{"compound": "thermal ALD of Cu on Cu(111) from Cu(hfac)(cod), then HI, then H2", "system": "doses: 10 Pa for 2 s then 100 Pa for 10 s then 100 Pa for 10 s, with 5 s purges, cod: 1,5-cyclooctadiene, hfac: hexafluoroacetylacetonate", "method": "a mean-field microkinetic model on optB88-vdW//rev-vdW-DF2 (worse than guessing on published processes)", "remark": "this model missed its lab check; the precursor already loosens a ligand as it lands; the model has no sink for the precursor's carbon, so any that stays limits growth; self-limited growth, with solid C favoured", "net Cu deposition per ALD cycle at 200 °C [atoms/nm²]": 2.9, "net Cu deposition per ALD cycle at 300 °C [atoms/nm²]": 7.5}